Calculated properties

Task: estimate the r2SCAN+U result for Ru2VO6 [P21].
Answer: formation energy per atom -1.67 eV/atom

Q: What does r2SCAN+rVV10 give for ZnCO3·5H2O [P1]?
A: The magnetic moment per atom is 0.00 μB per atom.

Q: What does r2SCAN give for VFeSb [F-43m]?
A: The site magnetic moment (max.) is 1.81 Bohr magnetons, the magnetization is 0.00 T and the abs(P(E_F)) is 97 %.

Q: What does r2SCAN give for BaBiSbSe2 [Cm]?
A: The volume is 36.7 Å³/atom.